r²SCAN run on Sc2Cu3Ga (space group Fmmm, no. 69) finished: electric field gradient (EFG) Vzz at gallium nuclei = 12.9 ×10²¹ V/m², (Vxx − Vyy)/Vzz at the Ga site = 0.03, absolute value of eQV_zz/h at the gallium nucleus = 53.4 MHz, highest Ga NQR frequency = 26.7 MHz
r2SCAN+rVV10 run on Pb2AuUS5 (space group Cmc2_1, no. 36) finished: enthalpy of formation = -0.87 eV per atom
r²SCAN run on KAsO3 (space group P-1) finished: nearest-neighbour As–O distance = 1.63 Å, nearest-neighbour K–O distance = 2.65 Å
r²SCAN run on TaVRhIr (space group I-4m2, no. 119), Ir-193 Mossbauer data finished: isomeric shift of iridium referred to Ir metal = 1.35 mm/s
r²SCAN run on La3Pd2Sn7 (space group Cmmm, no. 65) finished: imaginary part of the dielectric constant due to interband transitions at 3 eV = 15, imaginary part of the dielectric constant due to interband transitions at 5 eV = 7.6
r²SCAN run on Pd4AgB (space group Immm, no. 71) finished: 4d orbital population per Pd atom (occupied states) = 9.3, occupied Pd 4d band center relative to the Fermi level = -2.81 eV, 4d orbital population per Ag atom (occupied states) = 9.8, occupied Ag 4d band center relative to the Fermi level = -4.24 eV, 2p orbital population per B atom (occupied states) = 2.3, occupied B 2p band center relative to the Fermi level = -5.46 eV
r²SCAN run on LiSr2C3H (space group P4/mbm) finished: hull distance = 0.0 meV atom⁻¹, cohesive energy = 4.65 eV per atom, density = 3.56 g/cc
HSE06 run on PbSe (space group I4/mmm, no. 139) finished: calculated electronic band gap = 1.00 eV; vs experiment: PbSe (Fm-3m): band gap 0.28 eV (300 K)